Crystal	Symmetry	Case	Functional	κ_C/(κ_P + κ_C) at 300 K (phonon BTE, ML potential) [%]	4ph share of the total scattering rate of heat-carrying phonons at 300 K (phonon BTE with an ML potential) [%]	MFP below which phonons contribute 50% of κ_lat at 300 K (ML potential, BTE) [nm]	a-axis lattice thermal conductivity at 300 K (BTE, machine-learned potential) [W/m·K]	BTE-calculated LTC along the b axis at 300 K using a machine-learning force field (MLFF) [W/m·K]	MLIP-based BTE lattice thermal conductivity along c at 300 K [W/m·K]
ZnBeGe2N4	#7	temperature: 300	Boltzmann equation in PET-MAD, on a structure that the potential relaxed and DFT didn't	0.34	2.0	247.3	44.57	44.09	42.75